Computed values

According to HSE06, a neutral La-on-Zn antisite defect (LaZn) in La3Zn2Ga (space group Cmmm) (24-atom host supercell) has a DOS near E_F (about ±0.4 eV) of 0.729 states/eV per atom.